First-principles data

transition-state theory on rev-vdW-DF2//r2SCAN+rVV10 (no better than guessing on published processes) gives the initial uptake of (cyclopentadienyl)tris(dimethylamido)hafnium after the inhibitor 1-octanethiol (100 Pa; a full layer wherever it stays) on bare copper(111) versus amorphous SiO₂, OH coverage 4.1 nm⁻² (precursor partial pressure 10 Pa) (remark: this method missed its lab check on sticking probabilities; first steps on ideal surfaces, not a film's selectivity; one patch of a glass that a learned potential made; the slab has a lower form; this approach missed its lab check on selectivity; uptake on Cu(111) is rough) an orders of magnitude by which uptake on Cu(111) is faster than on SiO₂ at 150 °C of -55.1 and an orders of magnitude by which uptake on Cu(111) is faster than on SiO₂ at 250 °C of -45.8.